Calculations on rhombohedral La2SnTe in R-3m with r2SCAN meta-GGA yield a K_0 of 49 GPa. With r2SCAN meta-GGA, we obtain for orthorhombic Cs2Cd3S4 in Ibam an atomic volume of 30 Å3/atom. Calculations on tetragonal NaBaZnAlSe4 in P4/nbm with r2SCAN+rVV10 yield a theoretical density of 4.89 g cm⁻³, an E_hull (compound itself excluded from the hull) of 65 meV per atom and a cohesive energy of 3.83 eV/atom. Calculations on tetragonal Al3SbP2 in P-421m with r2SCAN+rVV10 yield a theoretical density of 3.19 g cm⁻³, an E_hull (compound itself excluded from the hull) of 49 meV per atom and a cohesive energy of 4.04 eV/atom. With r2SCAN+rVV10, we obtain for rhombohedral Cs2Nd2Se3S in R-3m a shear modulus μ of 23 GPa and an E-modulus of 58 GPa. Calculations on a neutral Al vacancy in LiNiAlBr6 in R3 with r2SCAN meta-GGA yield a change in net magnetic moment per vacancy of -3 Bohr magnetons. With r2SCAN meta-GGA, we obtain for the (01-11) surface of LiCuGa2O4 in P-3m1 a γ_surf of 1.1 J/m². Calculations on VCu5Sn2 in Pm with HSE06 hybrid DFT yield a calculated band gap of 0.0 eV. With r2SCAN meta-GGA, we obtain for hexagonal Lu2AgCuO4 in P-6m2 a magnetic moment per atom of 0.0 Bohr magnetons per atom. With HSE06 hybrid DFT, we obtain for Ti3HCl5 in P31m a calculated band gap of 1.2 eV. Calculations on LuScN2 in R-3m with r2SCAN meta-GGA yield a shear modulus μ of 158 GPa and an E-modulus of 375 GPa. With r2SCAN+rVV10, we obtain for trigonal Y2Sn2Se5 in P-3m1 a calculated smallest valence-to-conduction band separation at the same k-point of 0.68 eV. Calculations on triclinic Th5N4H8 in P-1 with HSE06 hybrid DFT yield a calculated band gap of 2.3 eV. Calculations on tetragonal NbPd2 in I4/mmm with r2SCAN meta-GGA yield a theoretical density of 10.64 g cm⁻³, an E_hull (compound itself excluded from the hull) of 47 meV per atom, a cohesive energy of 5.27 eV/atom and a DOS at the Fermi level of 0.57 per eV per atom. With HSE06 hybrid DFT, we obtain for cubic Li3LaN2 in Ia-3 a calculated band gap of 2.6 eV. Calculations on Ba3GeO in Im-3 with r2SCAN+rVV10 yield a shear modulus μ of 25 GPa and an E-modulus of 63 GPa. Calculations on monoclinic Cs2MgS3 in C2/m with HSE06 hybrid DFT yield a calculated smallest valence-to-conduction band separation at the same k-point of 3.08 eV. With r2SCAN+rVV10, we obtain for the (01-15) surface of CsLa2YTe4 in R-3m a γ_surf of 0.6 J/m². Calculations on a (113)-oriented orthorhombic GaSn2Br5 surface in Cmcm with r2SCAN meta-GGA yield an E_vac − E_VBM of 6.0 eV. With r2SCAN meta-GGA, we obtain for a (110)-oriented tetragonal Al2CO surface in I-42d a γ_surf of 2.0 J/m². With HSE06 hybrid DFT, we obtain for ThTeS in Pnma a calculated band gap of 0.8 eV. With r2SCAN meta-GGA, we obtain for a (40-1)-oriented monoclinic Mg8Zn3GaSe12 surface in Cm (remark: may be polar) a γ_surf of 0.5 J/m². Calculations on trigonal Zr5TlB8Bi in P3m1 with r2SCAN+rVV10 yield an atomic volume of 13 Å3/atom. With r2SCAN meta-GGA, we obtain for a (01-13)-oriented trigonal TiMo3C4 surface in P-3m1 a work function of 4.1 eV. With r2SCAN meta-GGA, we obtain for a (01-12)-oriented rhombohedral Ti3VO6 surface in R3 a γ_surf of 1.3 J/m². Calculations on a (010)-oriented triclinic BaSr5V2O8(AsO4)2 surface in P-1 with band alignment (HSE06, as a correction to r2SCAN) (remark: about 2.4 eV more on a face of like energy) yield a hole barrier height Φ_h from GaN (HSE06) of -0.68 eV. Calculations on trigonal BaHf6N9 in P-31m with r2SCAN meta-GGA yield a formation energy from the elements of -1.7 eV/atom. With r2SCAN meta-GGA, we obtain for tetragonal KAg2SbO4 in P4122 a shear modulus μ of 27 GPa and an E-modulus of 73 GPa. Calculations on tetragonal Sr3PtBO2N in P4/nmm with r2SCAN+rVV10 yield a magnetic moment per atom of 0.0 Bohr magnetons per atom. With an optimally tuned hybrid (PBE-based), we obtain for Cu3Ga2Al9O18 in P-1 an optimally tuned short-range exact-exchange fraction of 26.7 % and a WF spread Ω for the orbital used to tune the hybrid of 0.71 Å². With r2SCAN+rVV10, we obtain for monoclinic Hg5Cd12GeSe6S12 in Cm a formation energy from the elements of -0.6 eV/atom. Calculations on tetragonal Ti8Mn2Fe3Ir3Pb2 in I4/mmm with r2SCAN meta-GGA yield a magnetic moment per atom of 0.4 Bohr magnetons per atom.